Computed values

α-cristobalite SiO2(101) with 4.9 single silanols per nm², band of the O-H stretch of hydrogen-bonded OH bonded to Si (one mode per cell) at the reacting site before the step O-HfCl3* + tBuOH → O-HfCl2(OtBu)* + HCl (earlier: HfCl4 binds at O-H and loses Cl as HCl), 1.6 nm² cell
functional: r2SCAN+rVV10
remark: such values missed their lab check in r2SCAN+rVV10; rough for a hydrogen-bonded group
fundamental frequency in the Morse oscillator model: 3417 cm⁻¹

(0001)-oriented β-Si3N4 with 6.0 NH2 and 6.0 NH surface species per nm², band of the antisymmetric N-H stretch of weakly hydrogen-bonded NH2 bonded to Si (4 modes per cell) at the reacting site before the step N-H* + HfCl4 → N-HfCl3* + HCl, 1.5 nm² cell
functional: r2SCAN+rVV10
remark: such values missed their lab check in r2SCAN+rVV10; rough for a hydrogen-bonded group
fundamental frequency in the Morse oscillator model: 3442 cm⁻¹

GaAs(110), with one OH on each top Ga and one H on each top As, band of the O-H stretch of hydrogen-bonded OH bonded to Ga (one mode per cell) at the reacting site after the step O-H* + MoO2Cl2 → O-MoO2Cl* + HCl, 1.4 nm² cell
functional: r2SCAN+rVV10
remark: the product may have lower forms; rough for a hydrogen-bonded group
fundamental frequency in the Morse oscillator model: 3423 cm⁻¹